Simulation summary

formula  space group  method  C44 [GPa]  C55 [GPa]  C66 [GPa]  C14 [GPa]  C15 [GPa]  C16 [GPa]
C22H28Cd2Cl2N4O6  P-1  r2SCAN+rVV10  4.7  8.8  2.7  2.2  -1.6  -1.3